MgLaZn2In in F222 | SOGGA (remark: doubtful: it includes the strain energy of another functional's geometry) | formation energy: -0.3 eV per atom
B8 MgTe, Sn-on-Mg substitution (SnMg), 1 in every 24 substituted | optB88-vdW | calculated widest gap near the Fermi level: 0.906 eV | calculated gap between filled and empty levels: 0.906 eV [lab value: undoped MgTe (zincblende, F-43m): band gap = 3.4 eV (direct, low temperature)]
Ba2SrAg6 in P-31m, neutral Ba vacancy, 27-atom cell, from the pure elements | HSE06 hybrid DFT (remark: doubtful: it includes the strain energy of another functional's geometry) | formation energy: 2.5 eV
TiHf2C2N in P3m1, No. 156, neutral C-on-N antisite defect (CN), 24-site supercell | r2SCAN meta-GGA | density of states within about 0.4 eV of the Fermi level: 0.191 states/eV per atom
ordered Sr0.25Ca0.75Mg0.25Zn0.75 in Fmmm, No. 69 | MACE-MPA-0 (machine-learned potential) | formation energy: -0.2 eV per atom
barium iridium oxide Ba2IrO4 in I4/mmm, No. 139, (100) face, 8.0-Å-thick slab | GGA-PBEsol | surface energy: 0.9 J/m²
barium titanium oxide BaTiO3 in C2221, No. 20, Y-on-Ba substitution (YBa) (site 1 of 2), 1 in every 6 substituted | AM05 (remark: doubtful) | net spin moment of the cell: 0.002 μB | largest spin moment on one atom: 0.001 μB
barium zirconium oxide BaZrO3 in Imma, No. 74, Sc-on-Zr substitution (ScZr), 1 in every 8 substituted | OFR2 (remark: doubtful: it includes the strain energy of another functional's geometry) | substitution energy: 2.5 eV